YInSc$_4$Al$_2$N$_8$ in Cm
functional: GGA-PBE
V/N: 14.1 Å^3/atom

CuAu-ordered Ga$_{0.5}$Al$_{0.5}$N, -1% biaxial strain in the (001) plane
functional: SCAN
V/N: 10.9 Å^3/atom